{"formula": "α-quartz SiO₂", "case": "C–As defect pair (C_O–As_Si), charge -1, atom: Si with 3 O at 1.62 to 1.66 Å and 1 C at 1.77 Å, 1.7 Å from the defect", "xc": "r²SCAN ΔSCF", "remark": "such values missed their lab check; the frozen core may make Si's shifts 10 to 20% too large", "Si 2p core-level binding energy shift from the defect-free crystal [eV]": -2.32, "Si 2p initial-state CLS vs. defect-free bulk [eV]": -1.85, "final-state relaxation contribution to the Si 2p BE shift from the perfect-lattice value [eV]": -0.47}
{"formula": "hydroxylated m-HfO₂(1̄11) with 2.3 terminal and 2.3 bridging OH groups per nm²", "case": "band of the bend of OH bonded to two Hf (mixed with the Hf-O stretch of OH bonded to two Hf; the 4th highest in wavenumber of 5 such; one mode per cell) at the reacting site after the step O-H* + HfCl4 → O-HfCl3* + HCl, cell covering 1.3 square nanometres", "xc": "PBEsol", "remark": "not checked against measurements; the product may have lower forms; less sure, as it couples to atoms that were held", "IR intensity per cell from the dynamic dipole normal to the surface [km/mol]": 0.4}
{"formula": "rutile SnO₂", "sg": "P4₂/mnm", "case": "Mg incorporated on the Sn sublattice, charge 0, spin 1, about C2v symmetry, nucleus: Mg with 6 O at 2.01 to 2.22 Å, part of the defect, 2.22 Å from the atom with the most spin", "xc": "HSE06", "remark": "the isotropic part lacks core polarization", "²⁵Mg isotropic hyperfine coupling constant [MHz]": 1.47, "magnesium-25 anisotropic HFCC b defined by A∥ = a_iso + 2b [MHz]": 0.12}
{"formula": "otherwise H-covered Si(001)-2×1", "case": "reaction SiH3Cl(g) → SiH3* + Cl* (dissociative adsorption) at neighbouring atoms of two dimers in one row (bare Si and bare Si), 2.36 nm² cell", "xc": "r²SCAN+rVV10", "R(Si-Si) in the transition-state geometry, new bond [Å]": 3.00, "transition-state interatomic distance of the Cl–Si bond made in the reaction [Å]": 2.33, "transition-state interatomic distance of the Si–Cl bond broken in the reaction [Å]": 2.24, "lower bound on the size of the imaginary frequency along the reaction coordinate at the TS [1/cm]": 171}